Calculated properties

| compound | space group | case | theory | elastic stiffness c44 [GPa] | ν_VRH | longitudinal acoustic velocity (polycrystalline average) [km/s] | transverse acoustic velocity v_T in polycrystalline form [km/s] | θ_D from the mean sound velocity [K] | lab value |
|---|---|---|---|---|---|---|---|---|---|
| cubic CoCuAl2 | Fm-3m | - | PBEsol | 120.0 | 0.309 | 6.475 | 3.407 | 494.7 | - |
| γ-TiAl | - | under an applied pressure of 4 GPa | PET-OMAD-S (machine-learned potential) | 121.9 | 0.271 | 7.253 | 4.066 | 543.4 | TiAl (γ, P4/mmm) at ambient pressure: Poisson's ratio 0.238 |